When the reaction in which In(CH<sub>3</sub>) inserts into the bond between H<sub>3</sub>Si and SiH<sub>3</sub> is calculated with HSE06 (Psi4), the singlet–triplet splitting of the attacking species is 181.40 kJ/mol. When the reaction in which P(NH<sub>2</sub>) inserts into the bond between H<sub>3</sub>Si and SiH<sub>3</sub> is calculated with MP2 (Psi4, basis: jun-cc-pV(Q+d)Z), the singlet–triplet splitting of the attacking species is -8.71 kJ/mol. When the insertion of B(OH) into H3C-SiH3 is calculated with CCSD(T) (Psi4, basis: def2-TZVPD), the singlet–triplet splitting of the attacking species is 292.60 kJ/mol. When the reaction in which BCl inserts into the bond between H<sub>3</sub>C and GeH<sub>3</sub> is calculated with MP2 (PySCF), the singlet–triplet splitting of the attacking species is 217.95 kJ/mol. We ran CCSD(T) (PySCF, basis: cc-pV(T+d)Z) on the reaction in which As(NH<sub>2</sub>) inserts into the bond between H<sub>3</sub>Si and SiH<sub>3</sub> and found that its singlet–triplet splitting of the attacking species is -25.57 kJ/mol. We ran CCSD(T) (PySCF, basis: cc-pV(T+d)Z) on the reaction in which InBr inserts into the bond between H<sub>3</sub>Si and SiH<sub>3</sub> and found that its singlet–triplet splitting of the attacking species is 310.08 kJ/mol.